First-principles data

crystal & space group & system & functional & remark & result & experiment \\
\hline
ordered Hf0.5Ti0.5N & C2/m & +1.6% equibiaxial strain in (001) & r2SCAN+rVV10 & - & DOS within ~0.2 eV of E_F 0.416 states/eV per atom & - \\
rock-salt nickelous oxide & - & - & DFT (PBE) & not the ground state & DOS within ~0.2 eV of E_F 0.542 states/eV per atom; mean Fermi speed 2.872 10⁵ m/s; spin polarisation of the electronic states near the Fermi level 9.80 %; largest on-site spin moment 1.468 μB & ordered moment = 1.81 μB (single crystal, for Ni, form factor extrapolated to Q = 0, neutron diffraction) \\
Re2AlB2 & Cmmm & - & SCAN & - & DOS within ~0.2 eV of E_F 0.269 states/eV per atom & - \\
AuPAsCl & R3m & - & DFT (PBE) & - & DOS within ~0.2 eV of E_F 0.279 states/eV per atom; mean Fermi speed 2.565 10⁵ m/s & - \\
MnCoPt3Ni3 & Pmm2 & - & PW91 & - & DOS within ~0.2 eV of E_F 1.104 states/eV per atom; spin polarisation of the electronic states near the Fermi level -54.21 %; largest on-site spin moment 3.622 μB & - \\
Cd3SeTe2 & P-3m1 & external pressure of 1.5 GPa & r2SCAN+rVV10 & doubtful & DOS within ~0.2 eV of E_F 0.240 states/eV per atom & - \\
Ti2GeSi3 & Amm2 & - & DFT (PBEsol) & - & DOS within ~0.2 eV of E_F 0.816 states/eV per atom & - \\
LaRh2As2 & P4/nmm & -1.5% equibiaxial strain in (001) & LAK & - & DOS within ~0.2 eV of E_F 0.544 states/eV per atom & - \\
A15 Ti3Ir & Pm-3n & - & DFT (r2SCAN) & - & DOS within ~0.2 eV of E_F 1.252 states/eV per atom & - \\
Pd3AuSn2 & P-3m1 & +1% uniaxial strain along [1-100] & PW91 & - & DOS within ~0.2 eV of E_F 0.325 states/eV per atom; strain-induced change in total energy 0.308 meV per atom; uniaxial stress σ (positive in tension) 0.621 GPa & - \\
TaMo & Pm-3m & +1% equibiaxial strain in (111) & DFT (PBE) & - & DOS within ~0.2 eV of E_F 0.643 states/eV per atom; mean Fermi speed 7.379 10⁵ m/s; strain-induced change in total energy 2.805 meV per atom; mean biaxial stress (tension positive) 2.862 GPa & - \\
Ta2ZrN3 & P-62m & at the lattice parameters of Ta2NbN3 & DFT (r2SCAN) & - & DOS within ~0.2 eV of E_F 0.230 states/eV per atom & - \\
ZrAlB4 & Pmmm & +1% biaxial strain in the (001) plane & DFT (PBEsol) & - & DOS within ~0.2 eV of E_F 0.164 states/eV per atom; strain-induced change in total energy 2.749 meV per atom; mean biaxial stress (tension positive) 4.841 GPa & - \\
GeMoCSn & Pmm2 & - & DFT (PBE) & - & DOS within ~0.2 eV of E_F 0.528 states/eV per atom; mean Fermi speed 4.466 10⁵ m/s & - \\
Fe2Ni2O & Cmmm & uniaxial strain ∥ [001]: -1.5% & DFT (PBEsol) & - & DOS within ~0.2 eV of E_F 0.674 states/eV per atom; spin polarisation of the electronic states near the Fermi level -46.52 %; largest on-site spin moment 2.876 μB; strain-induced change in total energy 1.792 meV per atom; uniaxial stress σ (positive in tension) -3.571 GPa & - \\
MgCuO2 & P-6m2 & -1% equibiaxial strain in (0001) & PBEsol+U & - & DOS within ~0.2 eV of E_F 0.365 states/eV per atom; mean Fermi speed 3.269 10⁵ m/s; strain-induced change in total energy 2.030 meV per atom; mean biaxial stress (tension positive) -2.696 GPa & - \\
SnTiC2 & R-3m & - & DFT (PBEsol) & - & DOS within ~0.2 eV of E_F 0.214 states/eV per atom; mean Fermi speed 5.132 10⁵ m/s & - \\
Ti2Ru4RhAl3 & P4mm & - & DFT (PBEsol) & doubtful: the k-mesh, or the interpolation on it, may be too coarse & DOS within ~0.2 eV of E_F 0.478 states/eV per atom & - \\
GaVCGe & P3m1 & external pressure of 4.5 GPa & DFT (LDA) & - & DOS within ~0.2 eV of E_F 0.578 states/eV per atom; spin polarisation of the electronic states near the Fermi level 5.85 % & - \\
Sr2CrTiO6 & Fm-3m & - & DFT (r2SCAN) & - & DOS within ~0.2 eV of E_F 0.365 states/eV per atom; spin polarisation of the electronic states near the Fermi level 100 %; largest on-site spin moment 2.047 μB & - \\
AuAlO2 & P3m1 & - & DFT (PBE) & doubtful & DOS within ~0.2 eV of E_F 0.425 states/eV per atom & - \\
OsRuB4 & Pmm2 & -2% biaxial strain in the (001) plane & DFT (r2SCAN) & - & DOS within ~0.2 eV of E_F 0.191 states/eV per atom; strain-induced change in total energy 16.27 meV per atom; mean biaxial stress (tension positive) -14.90 GPa & - \\
AuSbTe2 & R3m & -4.5% (11-20) biaxial strain, out-of-plane dimension fixed & DFT (PBE) & - & DOS within ~0.2 eV of E_F 0.540 states/eV per atom; mean biaxial stress (tension positive) -7.550 GPa & - \\
MnP4 (manganese tetraphosphide) & I4/mmm & optimized from an Immm cell & DFT (r2SCAN) & not the ground state & DOS within ~0.2 eV of E_F 0.422 states/eV per atom; spin polarisation of the electronic states near the Fermi level -5.30 %; largest on-site spin moment 2.713 μB & - \\
Au2PdInSn4 & P2/m & - & SCAN & - & DOS within ~0.2 eV of E_F 0.403 states/eV per atom & - \\
Au5Sn & R32 & +1.5% equibiaxial strain in (0001) & DFT (r2SCAN) & - & DOS within ~0.2 eV of E_F 0.291 states/eV per atom & - \\
Ni4MgGe & P-6m2 & external pressure of 10 GPa & revPBE & - & DOS within ~0.2 eV of E_F 0.661 states/eV per atom & - \\
NiSi & Pmmn & +1.2% biaxial strain in the (100) plane & RPBE & - & DOS within ~0.2 eV of E_F 0.270 states/eV per atom; mean Fermi speed 5.727 10⁵ m/s & - \\
TaAl & Pm-3m & - & DFT (PBE) & - & DOS within ~0.2 eV of E_F 0.961 states/eV per atom; mean Fermi speed 4.366 10⁵ m/s & - \\
LaPdRuSn2 & I-4m2 & uniaxial strain ∥ [001]: -1.6% & DFT (PBEsol) & - & DOS within ~0.2 eV of E_F 0.710 states/eV per atom; strain-induced change in total energy 1.343 meV per atom; uniaxial stress σ (positive in tension) -1.081 GPa & - \\
Co2NiAg & F-43m & external pressure of 10 GPa & DFT (PBE) & - & DOS within ~0.2 eV of E_F 1.344 states/eV per atom; mean Fermi speed 1.874 10⁵ m/s; spin polarisation of the electronic states near the Fermi level -78.02 %; largest on-site spin moment 1.857 μB & - \\
BaCaCd2O4 & P4/mmm & - & revPBE & - & DOS within ~0.2 eV of E_F 0.095 states/eV per atom & - \\